DFT-PBEsol predicts that rutile MgF$_{2}$ (under uniaxial strain of -1.5% in the [100] direction) has a softest optical mode frequency at q = 0 (negative if unstable) of 81.70 cm-1 and an average high-frequency dielectric constant of 2.000. When unstrained MgF2 (rutile, P42/mnm) is measured, the electronic permittivity is 1.91.
DFT-PBEsol predicts that Cd2VO4 (I4/mmm) (remark: doubtful) has a heat of formation of -1.54 eV atom⁻¹.
CHGNet 0.3.0 (machine-learned potential) gives MoTiPb$_{2}$O$_{6}$ (P4/mmm) a single-crystal elastic constant C11 of 231.2 GPa, a single-crystal elastic constant C12 of 124.4 GPa, a single-crystal elastic constant C13 of 124.3 GPa, a single-crystal elastic constant C33 of 231.7 GPa and a single-crystal elastic constant C44 of 0.28 GPa.
DFT-PBEsol predicts that ordered Mg$_{0.5}$Cd$_{0.25}$Zn$_{0.25}$S (Pm) ((010) plane strained biaxially by +2.25%) has a volume per atom of 22.8 Å^3/atom.